Simulation summary

We ran LAK on r2SCAN geometries on a Zn atom (bonded to 4 O; 3.91 Å from the defect) at an O vacancy (charge 0; the missing O was bonded to 3 In and 1 Zn; nearest metals In at 1.9 Å, Zn at 2.3 Å, In at 2.4 Å, In at 2.5 Å and Zn at 2.8 Å) in amorphous In-Ga-Zn oxide (In:Ga:Zn = 2:1:3) (remark: such values missed their lab check; a learned potential made the glass; it may ionize in a larger cell) and found that its ⁶⁷Zn NQCC (C_Q) is -16.7 MHz.
We ran HSE06 on r2SCAN geometries on a Zn atom (bonded to 4 O; 3.18 Å from the defect) at an O vacancy (charge +2; the missing O was bonded to 1 In and 3 Zn; nearest metals Zn at 2.0 Å, Zn at 2.5 Å, In at 2.5 Å, Zn at 2.9 Å and Zn at 3.2 Å) in InGaZnO4 in a low-density amorphous state at 4.75 g/cm³ (remark: such values missed their lab check; a learned potential made the glass) and found that its ⁶⁷Zn NQCC (C_Q) is 38.2 MHz.